DFT results

When ordered Zr<sub>0.5</sub>Ti<sub>0.5</sub>Te<sub>2</sub> [C2/m] is calculated with DFT-LDA (remark: without LO-TO splitting), the top optical phonon is 253 cm-1.

When CsCl-type RhIn (under biaxial strain of -1.6% in the (110) plane) is calculated with HSE06 hybrid DFT, the lowest optical phonon at the zone centre (negative if imaginary) is 166.2 cm⁻¹.